Formula	Space group	System	lab value	Method	Remark	Result
Hf<sub>4</sub>AgIn<sub>3</sub> intermetallic	No. 139	+2% biaxial strain in the (100) plane	-	DFT (r2SCAN)	-	lattice constant c 17.89 Å; density 11.48 g/cm³; mean distance to the nearest neighbour 3.065 Å; shortest distance from Hf to its first shell of neighbours 3.060 Å; longest distance from Hf to its first shell of neighbours 3.174 Å; strain normal to the (100) plane -2.179 %
RuAl2	Cmcm	-	-	HISS	-	volume 13.5 Å³ per atom
iron cobalt silicide Fe<sub>3</sub>Co<sub>4</sub>Si	No. 123	-	-	DFT-PBEsol	-	volume 10.8 Å³ per atom
Nb<sub>3</sub>CrC<sub>2</sub>N<sub>2</sub>	No. 156	no spin	-	v2-sregTM	-	calculated band gap 0.00 eV
CoIn<sub>2</sub> intermetallic	No. 225	on the lattice of PdIn2	-	AM05	-	magnetic moment 0.00 μB per atom
BaFeNiP<sub>2</sub>O<sub>8</sub>	No. 146	-	-	PBEsol+DMFT	-	largest lasting moment of a d shell in the paramagnet 3.838 μB; largest instantaneous moment of a d shell 3.858 μB
HfS<sub>2</sub>Br<sub>2</sub>	No. 12	+3% biaxial strain in the (001) plane	-	rev-vdW-DF2	doubtful: two programs disagree under rev-vdW-DF2	energy relative to the unstrained cell 12.06 meV/atom
In<sub>5</sub>BAlN<sub>7</sub>	No. 160	-	-	PET-OMAD-S (machine-learned potential)	-	volume 11.0 Å³ per atom
pyrochlore lanthanum stannate	-	-	band gap = 4.3 eV (pyrochlore)	DFT (LDA)	-	calculated band gap 2.80 eV
Mg<sub>2</sub>Zn<sub>5</sub>STe<sub>6</sub>	No. 8	-	-	vdW-DF-cx	-	hole mass (harmonic mean over directions) 0.397 m_e
pyrite-type silicon dioxide	-	-	SiO2 (low quartz (α-quartz), P3121): formation enthalpy = -910.9 kJ/mol (298 K)	DFT-PBEsol	-	formation energy -2.45 eV per atom
Cd2Zn5Te7	R3m	+0.5% biaxial strain in the (0001) plane	-	PET-OMAD-S (machine-learned potential)	-	volume 29.9 Å³ per atom
tungsten nickel silicide WNi<sub>2</sub>Si<sub>3</sub>	No. 26	+1.5% biaxial strain in the (100) plane, other dimensions held	-	DFT (r2SCAN)	-	density of states within about 0.4 eV of the Fermi level 0.254 states/eV per atom; energy relative to the unstrained cell 7.020 meV/atom; mean in-plane stress, positive in tension 5.787 GPa
Sn<sub>2</sub>GeS<sub>6</sub>	No. 148	at 1 GPa	-	r2SCAN+rVV10	-	electron effective mass 0.39 electron masses
Sr<sub>2</sub>Ti<sub>2</sub>Sb<sub>2</sub>OF<sub>2</sub>	No. 139	+2.25% biaxial strain in the (001) plane	-	DFT (r2SCAN)	-	strain normal to the (001) plane -2.414 %
Nb<sub>4</sub>W<sub>2</sub>CoNi intermetallic	No. 166	+1% biaxial strain in the (0001) plane	-	DFT (LDA)	-	volume 15.2 Å³ per atom